Simulation summary

Formula & Symmetry & Theory & Result \\
\hline
RbInSnCl4 & No. 107 & r2SCAN+rVV10 shifted to the HSE06 gap & no(589 nm) 2.82; refractive index at 589 nm for light polarized along c 2.10 \\
Ca2PdCu3Sb4 & No. 115 & r2SCAN meta-GGA & dip position in the reflection spectrum 630 nm; reflectance R(λ_dip) 36 % \\